Computed values

| Formula | Symmetry | Case | Theory | κ_L,c (300 K, BTE, HSE06) [W/(m K)] |
|---|---|---|---|---|
| K2SnTe5 | I4/mcm | temperature: 300 | HSE06 | 0.88 |